Calculated properties

formula & system & method & remark & Gibbs energy of the third intermediate relative to the separated reactants (adduct, 25 °C) [kJ/mol] & Gibbs energy of the fourth transition state relative to the separated reactants (Si-O breaks, 25 °C) [kJ/mol] & Gibbs energy of the product complex relative to the separated reactants (25 °C) [kJ/mol] \\
\hline
aqueous cleavage of the Si-O bond of Si(NH2)(OH)2-OSiH3 (a cluster model of silicon oxynitride) by HO2⁻ (keeping its O-O bond) & plus 3 explicit H2O, etchant conc. 1 M, proceeding associatively & PBE0-D3(BJ)/SMD//B3LYP-D4 & this method missed its lab check & 6.7 & 40.9 & -24.6 \\